| Formula | Symmetry | Method | Result |
|---|---|---|---|
| BiIBr2 | C2/m, no. 12 | r2SCAN+D4 | net magnetic moment μ 0.00 Bohr magnetons per atom |
| TiNiAs | Pnma, no. 62 | r²SCAN | enthalpy of formation -0.83 eV/atom |
| CuTe2 | C2/m | r2SCAN+rVV10 | enthalpy of formation -0.02 eV/atom |
| TlCuSn4Te5 | I-4, no. 82 | r²SCAN | net magnetic moment μ 0.00 Bohr magnetons per atom |